* Zn3SSe2 (P3m1): AM05 calculated band gap 1.6 eV